First-principles data

At the r²SCAN+rVV10 level, the (010) surface plane of ZrGeO4 (P2_1/c) (thickness t = 4.7 Å) shows an electron affinity of 4.37 eV.
At the GGA-PBEsol level, the (0001) surface of Pd3S2 (R32) (10.3 Å film) shows a work function of 5.39 eV.
According to mBEEF, a slab cut parallel to the (001) plane of NiIr2 (~12 Å slab cut parallel to the {110} planes of the cubic parent structure) has a work function of 4.80 eV.
At the HSE level, the (100) surface plane of PtRuHfSi2 (I-4m2) (thickness t = 7.9 Å) (remark: doubtful: it includes the strain energy of another functional's geometry) shows a surface energy of 2.34 J/m2.
At the r²SCAN level, the (110) surface plane of Al3Co2Fe (P4/mmm) (thickness t = 4.0 Å) shows a magnetic moment of 0.83 μB/atom.
According to r²SCAN+SOC, the (11-20) surface plane of Nb2TaHfC4 (R3m) (thickness t = 7.9 Å) has a work function of 3.66 eV.
According to r²SCAN+D3(BJ), AgLiCs2Br2Cl2 (Pmm2) has a volume of 31.7 Å³/atom.
According to r²SCAN, the (001) surface plane of Sn2InAu8 (C2/m) (thickness t = 19.3 Å) has a theoretical band gap of 0.00 eV.
According to DFT-LDA, the (11-20) surface plane of Al2GaNi4Y (R-3m) (thickness t = 8.0 Å) has a work function of 4.47 eV.
At the DFT-LDA level, a neutral Mg-on-Ru antisite in Ca2MgRuO6 (C2/m) (40-atom cell) shows a density of states within about 0.4 eV of the Fermi level of 0.451 states/eV per atom, a net spin moment of the cell of 0.001 μB and a largest spin moment on one atom of 0.001 μB.
At the HSE level, substitutional Se on the As site (next to 1 B) in Al4B2As3Sb3 (Cm) (Se doping level: 16.7%) shows a theoretical gap between filled and empty levels of 0.000 eV.
At the r²SCAN+rVV10 level, a freestanding sheet of ZrSn2F8 (C2/m) (1L) shows a theoretical band gap of 4.85 eV.
According to r²SCAN, the (10-10) surface plane of Ga2InNi2 (P-3m1) (thickness t = 11.0 Å) has a mean distance to the nearest neighbour of 2.393 Å, a distance between the film's outermost nuclei of 9.608 Å and a shortest distance between two atoms of 2.331 Å.
According to DFT-LDA, AlFe2Hf (P4/mmm) (remark: doubtful: it includes the strain energy of another functional's geometry) has a formation energy of -0.41 eV/atom.
At the HISS level, the (100) surface of K2CdSnS4 (I-4) (18.1 Å film) shows an ionization potential of 6.82 eV.
At the r²SCAN+D4 level, substitutional P on the O site (site 4 of 4) in CuK6Si2O8 (P-1) (1-in-16 replacement) shows a net spin moment of the cell of 3 μB and a largest spin moment on one atom of 0.614 μB.
At the GGA-PBEsol level, Fe2MnB (I-4) shows a volume of 8.9 Å³/atom.
According to r²SCAN+rVV10, substitutional Zn on the Sn site in rock-salt SnSe (Fm-3m) (1-in-16 replacement) has a theoretical gap between filled and empty levels of 0.000 eV.
According to MACE-MPA-0 (machine-learned potential), BeNaP (P-6m2) has a volume of 17.5 Å³/atom.
At the DFT-LDA level, PdPt5 (P4/mmm) shows a density of states within about 0.2 eV of the Fermi level of 1.875 states/eV per atom.
According to r²SCAN, Sc3Ca2Se6 (C2/m) has an elastic Debye temperature of 339.0 K.
At the GGA-PBEsol level, Bi substituting for As in Cu3AsS4 (I-42m) (1 in 4) shows a density of states within about 0.4 eV of the Fermi level of 0.391 states/eV per atom.
At the GGA-PBEsol level, the (10-10) surface plane of Bi2Hg (P-3m1) (thickness t = 11.7 Å) shows a surface energy of 0.43 J/m2.
At the TASK level, a neutral Mn interstitial in SrMnTeO6 (P312) (27-atom cell) shows a net spin moment of the cell of 16 μB and a largest spin moment on one atom of 4.330 μB.
At the EAM (force field) level, PtNi2PdFe (P1) shows a shear modulus (Hill average) of 49.51 GPa, a Young's modulus (Hill average) of 136.3 GPa, a highest zone-centre vibration of the computed cell of 270.3 cm⁻¹, an energy of mixing from FePdNi3 and FePdPt3 in the P-1 structure of -28.05 meV/atom, a Poisson's ratio (Hill average) of 0.377 and a longitudinal speed of sound in a polycrystal of 4.436 km/s.
According to GGA-PBEsol, the (10-10) surface plane of InCuLu (P-62m) (thickness t = 6.3 Å) has a density of states within about 0.2 eV of the Fermi level of 0.879 states/eV per atom.
At the HSE level, substitutional Al on the Ge site in ordered Ge0.5Si2Sn0.5C2 (Cm) (1-in-5 replacement) shows a density of states within about 0.4 eV of the Fermi level of 0.074 states/eV per atom.
According to HSE, substitutional Pb on the Ga site (site 2 of 2) in ordered Ga0.5Al0.5BN2 (P3m1) (Pb doping level: 12.5%) (remark: doubtful) has a theoretical widest gap near the Fermi level of 1.162 eV.
At the GLLB-SC level, ordered ZnTe0.75Se0.25 (R-3m) shows an electron effective mass of 0.18 m_e.
According to HSE, the (001) surface of RbSb (P212121) (19.1 Å film) has a theoretical smallest direct gap of 1.238 eV. When bulk RbSb (P212121) is measured, the band gap is 0.88 eV.
At the GGA-PBEsol level, Mg2Si (P-62m) shows a formation energy of -0.12 eV/atom. Measurements on Mg2Si (cubic, Fm-3m) find a formation enthalpy of -63.59 kJ/mol.
At the HSE level, F substituting for N (next to 2 Ta, 3 Ti and 1 Zr) in ZrTi2TaN4 (P2/m) (1 in 16) shows a density of states within about 0.4 eV of the Fermi level of 0.299 states/eV per atom.